First-principles data

Compound, System, Functional, Remark, E_ads of the molecule (negative = bound) [eV]
a-HfO2 with a surface OH coverage of 6.7 per nm², "methoxo(methyl)bis(methylcyclopentadienyl)hafnium adsorbed on a full inhibitor layer of trimethoxy(propyl)silane (bound by Si(nPr)(OMe)3 + H* → SiC5H13O2* + CH4O; 2.5 per nm²), less one molecule per cell,, 1.19 nm² cell", HSE06-D3(BJ)//r²SCAN+rVV10, not checked against measurements; one patch of a glass that a learned potential made, -1.21
"amorphous Si3N4 film surface with NH2 and NH site densities of 4.3 and 4.3 nm⁻², respectively", "AlCl3 adsorbed, 1.16 nm² cell", ωB97M-V//r²SCAN+rVV10, not checked against measurements; one patch of a glass that a learned potential made; the slab has a lower form, -2.56
"amorphous SiO2 with a methylated surface, used as a model of SiOCH, having 2.8 Si-CH3 and 1.4 OH per square nanometer", "WCl5 adsorbed, 1.45 nm² cell", r²SCAN+rVV10, not checked against measurements; one patch of a glass that a learned potential made; the slab may have a lower form, -0.92
bare ruthenium(0001), "isopropoxodimethylaluminium adsorbed, 1.01 nm² cell", optB88-vdW//r²SCAN+rVV10, not checked against measurements, -1.97
clean germanium (100) surface with p(2×2) ordering of buckled dimers, "SiCl4 adsorbed, 1.28 nm² cell", HSE06-D3(BJ)//r²SCAN+rVV10, not checked against measurements, -0.63
a-TiO2 with a surface OH coverage of 4.1 per nm², "MoO2Cl2 adsorbed on a full inhibitor layer of butanethiol (bound by BuSH + OH* → C4H9S* + H2O; 2.7 per nm²), less one molecule per cell,, 1.46 nm² cell", r²SCAN+rVV10, not checked against measurements; includes a rearrangement of the surface; one patch of a glass that a learned potential made, -1.53
a-Ta2O5 with a surface OH coverage of 4.7 per nm², "(1-ethyl-1,4-cyclohexadiene)(ethylbenzene)ruthenium adsorbed, 1.27 nm² cell", rev-vdW-DF2//r²SCAN+rVV10, not checked against measurements; one patch of a glass that a learned potential made; the slab has a lower form, -1.26
pristine (100) surface of TiN, "MoOCl4 adsorbed on a full inhibitor layer of aniline (bound by aniline → C6H6N* + ½ H2; 4.5 per nm²), 1.78 nm² cell", r²SCAN+rVV10, "not checked against measurements; its electronic state is in doubt; the adsorbed precursor is ionized, so this holds only at about one per cell", -1.44
bare W(110), "acetone adsorbed, 1.13 nm² cell", r²SCAN+rVV10, the adsorbed molecule has a nearly broken bond, -2.24
bare copper(111), "thiophene adsorbed, 0.88 nm² cell", r²SCAN+rVV10, -, -0.84
a-Al2O3 with a surface OH coverage of 7.2 per nm², "MoOF4 adsorbed on a full inhibitor layer of aniline (bound by aniline + OH* → C6H6N* + H2O; 4.5 per nm²), 1.11 nm² cell", optB88-vdW//r²SCAN+rVV10, not checked against measurements; one patch of a glass that a learned potential made; the slab has a lower form, -0.54
bare molybdenum(110), "MoO2Cl2 adsorbed on a full inhibitor layer of hexafluoroacetylacetone (enol) (bound by Hhfac → C5HO2F6* + ½ H2; 2.6 per nm²), less one molecule per cell,, 1.54 nm² cell", rev-vdW-DF2//r²SCAN+rVV10, not checked against measurements, -3.32